trigonal WVS₃Te [P3m1] was studied in DFT-LDA, where its total magnetic moment per atom equals 0.00 Bohr magnetons per atom.
Within PET-OMat-S (machine-learned potential), orthorhombic Mn₃Co₂Ni [Cmmm] is found to have a G_Hill of 80.83 GPa and a Young's modulus (Voigt–Reuss–Hill average) of 207.7 GPa.
Within GGA-PBEsol, SnSi3 [Fmm2] (+1.5% biaxial strain in the (010) plane, other dimensions held) is found to have a strain energy E_s of 5.458 meV per atom and an average in-plane normal stress (+ tensile, − compressive) of 2.390 GPa.
Within r²SCAN, a 2D form of ZnAu₂SiS₄ is found to have an ionization energy of 5.48 eV.